Simulation summary

[r2SCAN with a full core hole] a-InGaZnO4 (low density, 5.24 g/cc), O atom (neighbours Ga at 1.87 Å (which has 5 O), Zn at 1.96 Å (4 O), In at 2.10 Å (5 O)), pristine structure from quench run 4, 1 eV line broadening, absolute energy scale set by the measured peak of ZnO (remark: such values missed their lab check; a learned potential made the glass): onset of the O K-edge absorption (where the cross-section reaches 0.25 Mb) = 531.70 eV, centroid of the O K-edge absorption (over 528 to 548 eV) = 538.61 eV, peak energy of the O K-edge absorption (1st of 3 peaks) = 534.4 eV, peak energy of the O K-edge absorption (2nd of 3 peaks) = 538.7 eV, peak energy of the O K-edge absorption (3rd of 3 peaks) = 542.9 eV